Simulation summary

| crystal | symmetry | system | method | result |
|---|---|---|---|---|
| ZnPtY2 | P4/mmm, no. 123 | cell parameters taken from Y2NiZn | PBEsol | D(E) averaged from about 0.2 eV below to about 0.2 eV above EF 0.634 states/eV per atom; mean Fermi speed 4.170 10⁵ m/s; isotropic shear modulus μ (Hill approximation) 45.04 GPa; VRH-averaged elastic modulus E 118.5 GPa; elastic stiffness coefficient c11 161.8 GPa; elastic stiffness coefficient c12 90.03 GPa |
| Cs3RbSe2 | Ibam | - | r2SCAN | conduction-band effective mass 0.34 m_0 |